Within harmonic transition-state theory on rev-vdW-DF2, the splitting of surface-bound HCHO into surface-bound HCO and one hydrogen adatom on ruthenium (0001) precovered with methylcyclopentadienyl at an areal density of 1.9 nm⁻² (periodic surface cell of 1.59 square nanometres) (remark: this method missed its lab check on clean surfaces' barriers; an adsorbed state may be short-lived) is found to have a log10 of the reverse reaction rate per site in s⁻¹ at unit coverages and 300 °C of 6.9. Within r2SCAN, Pd diffusing by the vacancy mechanism in CHf (Fm-3m, #225) (occupying the C lattice site, associated with a missing C atom) is found to have a Bader atomic charge of palladium in the transition-state configuration of -1.10 e, a magnetic moment of Pd at the transition state of 0 Bohr magnetons, a saddle-point relaxation volume of 20.9 Å³, a d_min(Pd-C) at the TS of 2.18 Å and a d_min(Pd-Hf) at the TS of 2.49 Å. Within RPBE on r2SCAN geometries, substitutional Bi on the Cu site in amorphous Cu50Ta50 (unweighted average over sites) (remark: the same calculation in r2SCAN missed its lab check; a learned potential made the glass; only 1 site gave a value; sites were chosen for an easy hop of the host's atom) is found to have an activation energy of the vacancy hop relative to that of Cu itself (difference in barriers minus vacancy binding) of -0.29 eV. Within rev-vdW-DF2//r2SCAN+rVV10, 4H-SiC(0001), with one H on each top Si atom, after adsorbing 12.2 H per nm² (0.98 nm² cell) (remark: a rebuilt layer, which a real surface needn't reach; on the hexagonally stacked one of this polytype's two terraces; r2SCAN+rVV10 missed its lab check on level shifts) is found to have a modification-induced vacuum level shift, measured against the potential deep inside the slab of -0.56 eV. The reaction Si-O + HCl → Si-Cl + H-O of one molecule with one Si-O bond in low-density a-SiO2 (single 1.62 Å bond picked for low TS energy, attacked Si 4-fold coordinated by O, leaving O 2-fold coordinated by Si, bond angle at that O 129°) was studied in r2SCAN+rVV10 (remark: the glass is a bond-switching model; the attacked bond doesn't fully break), where its theoretical E_g(Γ) at the transition state equals 5.54 eV and its theoretical band gap E_g of the simulation cell (Γ point, product) equals 5.49 eV. Within r2SCAN+rVV10//rev-vdW-DF2, the reaction Rh(acac)(cod)* → Rh(cyclo[CCH2CH2CHCHCH2CH2CH])(acac)* + H* on Rh(211) precovered with 1.1 acac per nm² (1.78 nm² cell, acac: acetylacetonate, cod: 1,5-cyclooctadiene) (remark: the same calculation in rev-vdW-DF2 missed its lab check on clean surfaces' barriers; the slab's lower magnetic state isn't used) is found to have an activation barrier relative to the adsorbed reactant of 0.31 eV and an E_TS relative to the gas-phase reactant of -3.89 eV. Within r2SCAN, a Zn atom (neighbours O at 1.99, 2.00 and 2.03 Å; H at 1.73 Å; nearest metal Zn at 2.73 Å; 1.73 Å from the defect) at an O vacancy with one H 2.3 Å away (charge +1; as H on metal; the missing O was bonded to 1 In, 1 Ga and 1 Zn; the metals nearest to the vacant site are In at 2.1 Å, Zn at 2.4 Å, Ga at 3.3 Å, In at 3.5 Å and Zn at 3.7 Å) in amorphous InGaZnO4 of low density (5.24 g/cm³) (remark: not checked against measurements; a learned potential made the glass; includes a lasting rearrangement of the glass; without the cell's charged background, about 0.2 eV higher per unit of positive charge; with the core hole its sign may differ) is found to have a Zn 1s binding energy shift in the initial-state approximation, relative to the Zn mean in the pristine film of 0.56 eV and a Zn 1s BE shift (initial state only, same atom, defective minus pristine) of 0.30 eV. Within rev-vdW-DF2, the step Ni(CH2CHCH2)2* + H* → Ni(CH2CHCH2)* + CH3CHCH2* on the Ni-terminated δ-Ni2Si(100) surface (axis setting b < a < c) (remark: this method puts whole depositions too far uphill) is found to have a reaction energy at infinite separation of the adsorbed species of -0.56 eV. Within HSE06 on r2SCAN geometries, a Zn atom (bonded to 4 O at 1.92 to 2.08 Å) in amorphous Ga-Zn oxide (Ga:Zn = 1:5) (defect-free, quenched sample 7) (remark: such values missed their lab check; a learned potential made the glass) is found to have a C_Q (e²qQ/h) of ⁶⁷Zn of -23.1 MHz. Within LDA on r2SCAN+rVV10 geometries, an unsupported 6-cation-layer slab model of the rutile (P42/mnm) SnO2 (110) surface (2×1 surface cell, unpassivated surfaces, 2 Al_Sn and 1 V_O per 43 Å² supercell, dopants in the first (outermost) cation layer) (remark: not checked against measurements) is found to have a solution energy (taking up corundum and giving off rutile SnO2) of 0.954 eV per Al and an E_vac offset change vs. undoped film (dopant-side face − far face) of 0.05 eV. One impact of a neutral 25 eV Ar atom on (100) surface of silicon, initially bare with p(2×2) buckled dimers, after addition of 8.5 fluorine atoms per square nanometer (incidence along the surface normal, impact parameter 0.78 Å with respect to F at height 1.4 Å and 0.24 Å with respect to Si at depth 0.1 Å, surface temperature 0 K, depth counted downward from the top host atom) was studied in r2SCAN molecular dynamics (remark: one trajectory, not a mean), where its total kinetic energy of the slab atoms after 1.2 fs equals 0.00 eV, its total kinetic energy of the slab atoms after 7.1 fs equals 0.00 eV, its total kinetic energy of the slab atoms after 13 fs equals 0.06 eV, its total kinetic energy of the slab atoms after 20.4 fs equals 3.37 eV, its total kinetic energy of the slab atoms after 29.6 fs equals 13.59 eV and its total kinetic energy of the slab atoms after 41.1 fs equals 13.40 eV. A surface Hf atom (bonded to 3 O and 4 F, and to F of the adsorbate; 2.1 Å below the adsorbate-free surface's top heavy atom) beside intact adsorbed HF on fluorinated monoclinic HfO2(-111) with a surface F density of 18.3 × 10¹⁴ cm⁻² (0.76 nm⁻² coverage) was studied in r2SCAN ΔSCF on r2SCAN+rVV10 geometries (remark: its lab check passed, but had no case like this; the surface is metastable, as it has a lower form; its calibration, in a metal, may not carry over; a bond of the surface opens; less sure for a transition metal in a compound), where its BE(Hf 4f7/2) relative to E_vac of the surface prior to adsorption (single-line experimental calibration) equals 24.90 eV. Within optB88-vdW//rev-vdW-DF2, the reaction HfCl4(g) + 5/2 SiHCl3(g) + 3/2 H2(g) → HfSi(s) + 3/2 SiCl4(g) + 11/2 HCl(g) (remark: this method missed its lab check, putting depositions too far uphill) is found to have an electronic energy of reaction of 5.55 eV, a free energy change of the reaction at 200 °C, 1 bar of each gas of 4.44 eV, a free energy change of the reaction at 300 °C, 1 bar of each gas of 4.21 eV and a free energy change of the reaction at 400 °C, 1 bar of each gas of 3.99 eV. Within r2SCAN, a Zn atom (bonded to 4 O; to 5 O without the defect; 2.25 Å from the defect) at an O vacancy holding two H (charge +2; as one H on metal and a hydroxyl; the missing O was bonded to 2 In and 2 Zn; nearest metals In at 1.9 Å, Zn at 2.1 Å, Zn at 2.2 Å, In at 2.6 Å and Zn at 3.7 Å) in amorphous oxide with a metal composition of In:Ga:Zn = 5:1:3 (remark: not checked against measurements; a learned potential made the glass; without the cell's charged background, about 0.2 eV higher per unit of positive charge; with the core hole its sign may differ) is found to have a Zn 1s binding energy shift in the initial-state approximation, relative to the Zn mean in the pristine film of 0.25 eV and a Zn 1s BE shift (initial state only, same atom, defective minus pristine) of 0.37 eV. Within DD-RSH-CAM, a Rh(Ga) center in alpha-Ga2O3 is found to have a distance between Rh and its nearest neighbor O in the +1 charge state of 1.95 Å, a Rh dopant offset from the lattice site at q = +1 of 0.13 Å, a distance between Rh and its nearest neighbor O in the 0 charge state of 2.01 Å, a Rh dopant offset from the lattice site at q = 0 of 0.14 Å, a distance between Rh and its nearest neighbor O in the -1 charge state of 2.06 Å and a Rh dopant offset from the lattice site at q = -1 of 0.07 Å. the reaction in water in which H2O2, acting with NH3, oxidizes the Ge–Si bond of Ge(SiH3)(OH)2-SiH3 (a molecular model of SiGe) (nonconcerted oxidation, 3 additional explicit H₂O, 1 M preformed etchant complex) was studied in r2SCAN-D4/SMD//B3LYP-D4 (remark: this method missed its lab check), where its Gibbs energy of the third transition state relative to the separated reactants (Ge-O forms, O-O breaks and H transfer, 25 °C) equals 35.3 kJ/mol. An ordered monolayer of the carboxylic acid C7H5F9O2 (R-COOH → RCOO* + ½ H2, R = 1H,1H,2H,2H-perfluorohexyl) on bare NiAl(110) was studied in BEEF-vdW on rev-vdW-DF2 geometries (remark: this kind of calculation missed its lab check), where its optimal packing density among 2.47, 2.89 and 3.46 (lowest energy per molecule) equals 2.89 molecules/nm². Within a mean-field microkinetic model on optB88-vdW//rev-vdW-DF2 (worse than guessing on published processes), thermal ALD of MoSi2 on Si-terminated hexagonal MoSi2(10-11) from MoI4, then SiH2I2 (doses: 10 Pa for 2 s then 100 Pa for 10 s, with 5 s purges) (remark: this model missed its lab check; growth from the precursor alone may be false; saturation is unsure, as dense layers rebuild the surface; unlimited, CVD-like growth from an endless supply of gas, off the film's composition, with solid MoI2 favoured) is found to have a net Mo GPC at 300 °C of 550 atoms/nm², a net Si GPC at 300 °C of 390 atoms/nm², a net Mo GPC at 400 °C of 13000 atoms/nm² and a net Si GPC at 400 °C of 8400 atoms/nm². Within binary-encounter-Bethe (BEB) theory on Hartree-Fock orbitals with an ωB97M-V threshold, gaseous InH(NEtMe) (name: (ethylmethylamido)hydridoindium) (remark: this method missed its lab check) is found to have a σ_max (total electron-impact ionization) of 15.0 Å². The recoil ejection of O from the surface of initially bare Ge(100), with buckled dimers (p(2×2)), then modified (added O: 1.6 per nm²) (kick along the outward normal to the O atom, which has 2 O-Ge bonds to the surface and lies 0.10 Å below the highest atom, 1.28 nm² cell at 0 K) was studied in r2SCAN (remark: this method missed its lab check on differences between elements' cohesive energies), where its energy required to fully detach neutral O without re-optimisation of any atomic positions equals 6.14 eV. Within RPBE, an fcc Cu bicrystal with substitutional Co at its Σ5 (310)[001] symmetric tilt boundary (Co boundary coverage Γ = 1/(0.20 nm²), extension normal to the boundary at 0 K with the in-plane lattice clamped, bicrystal with 40 sites, least width 3.6 Å and 12 Å between adjacent boundaries) (remark: not checked against measurements) is found to have a last normal stress before it first gives way of 8.1 GPa. Within HSE06, Cl on O's site next to Mg on Zr's site in monoclinic ZrO2 (P21/c) (charge 0, spin 1/2, on the O site with 3 Zr at a mean 2.09 Å, about C1 symmetry, nucleus: O with 2 Zr at 2.14 to 2.15 Å and 1 Mg at 2.33 Å, with the most spin) (remark: this charge is never the stable one) is found to have a smallest-magnitude principal value of the ¹⁷O hyperfine tensor of 72.1 MHz, a ¹⁷O HFC principal value A_ii (second largest in magnitude) of 72.6 MHz, a largest-magnitude principal value of the ¹⁷O hyperfine tensor of -284 MHz and a core-polarisation term of the isotropic ¹⁷O HFCC of 102 MHz. Within optB88-vdW//rev-vdW-DF2, the reaction SiCl3I* → SiCl3* + I* on Si-terminated Mo5Si3(110) (remark: not checked against measurements) is found to have a reaction energy at infinite separation of the adsorbed species of -1.86 eV. Within rev-vdW-DF2, N2H4/Ir(211) (methylcyclopentadienyl precoverage 1.6 nm⁻²) (periodic surface cell of 1.82 square nanometres) (remark: this method missed its lab check on clean surfaces) is found to have an adsorption energy ΔE_ads (exothermic negative) of -1.65 eV.